Simulation summary

crystal, symmetry, case, method, remark, energy of formation [eV per atom]
AgMn2InTe4, "I-42m, No. 121", -, MACE-MPA-0 (machine-learned potential), -, -0.25
SnSSe, -, sheet, PET-MAD-S 1.6 (machine-learned potential), -, -0.44
ordered SrZr0.5Ti0.5O3, "P4/mmm, No. 123", -, DFT (PBEsol), -, -3.27
Ge2Sc2Se5, "P-3m1, No. 164", -, r2SCAN+rVV10, doubtful: it includes the strain energy of another functional's geometry, -1.12
PbSi3C2Ge2, "P3m1, No. 156", -, DFT-LDA, doubtful: it includes the strain energy of another functional's geometry, 0.28
Sn3Si4C3Ge4, "R3m, No. 160", -, r2SCAN+rVV10, -, 0.41
W4Ta3, "I4mm, No. 107", -, vdW-DF-cx, doubtful: it includes the strain energy of another functional's geometry, 0.29
MgAl2CGe, "P3m1, No. 156", -, r2SCAN meta-GGA, doubtful: it includes the strain energy of another functional's geometry, 0.09
La2PbSnO6, "P4/mmm, No. 123", -, TPSS, doubtful: it includes the strain energy of another functional's geometry, -1.87
Al2AsP, P21/m, -, PET-MAD-S 1.6 (machine-learned potential), -, -0.36
rocksalt VH, "Fm-3m, No. 225", -, MACE-MPA-0 (machine-learned potential), -, -0.24
AuInS2, "P3m1, No. 156", -, DFT (PBE), -, -0.25